Calculated properties

r2SCAN+SOC gives a (10-11)-oriented Nb7Rh6 surface (R-3m, No. 166) (8.9 Å film) a workfunction of 4.2 eV. rMS-RPBEl gives a (10-10)-oriented Al3Ca3IrSi2 surface (P-62m, No. 189) (17.8 Å film) a workfunction of 2.6 eV. HISS predicts that a two-dimensional structure of Cu2Sb2Se5 has a workfunction of 6.1 eV. optB88-vdW gives a (0 0 1)-oriented Cu4Pt surface (I4/m, No. 87) (3.7 Å film) a workfunction of 5.1 eV. PBEsol gives a (010) surface slab of Au5Cu (about 8 Å thick ({11-20} on the underlying hexagonal axes), with Pd for the outermost Au) a workfunction of 5.0 eV. LAK predicts that a (0 1 0)-oriented CrSi2 surface (Fddd, No. 70) (9.5 Å film) (remark: doubtful) has a workfunction of 4.6 eV. Measurements on CrSi2 (P6222) find a work function of 3.9 eV (approximate mid-value of reported values). HSE06 gives a (10-10)-oriented BaCrS3 surface (P63/mmc, No. 194) (11.4 Å film) a workfunction of 4.5 eV. LDA predicts that a (1 0 0)-oriented CuGaZr surface (Pnma, No. 62) (6.5 Å film) has a workfunction of 4.8 eV.